TaGe2, slab cut parallel to the (0001) plane, ca. 11 Å thick, outermost germanium exchanged for arsenic / PBEsol / mean NN distance: 2.638 angstrom / thickness between the outermost atoms: 9.333 angstrom / first-neighbor distance from a substitutional site to the film's host atoms: 2.749 angstrom
W3Nb2 (No. 12), (110) facet, 4.3 Å thin film / PBEsol / mean NN distance: 2.506 angstrom / film thickness measured between the outermost atomic centers: 2.788 angstrom / minimum distance between any two atoms: 2.486 angstrom
fluorite-type In2Au, (111) facet, 3.8 Å thin film / PBEsol / mean NN distance: 2.782 angstrom / film thickness measured between the outermost atomic centers: 1.571 angstrom / minimum distance between any two atoms: 2.782 angstrom
rhombohedral graphite (C) (R-3m), sheet, 4 layers / rev-vdW-DF2 / mean NN distance: 1.423 angstrom / thickness between the outermost atoms: 10.02 angstrom / average interlayer spacing: 3.341 angstrom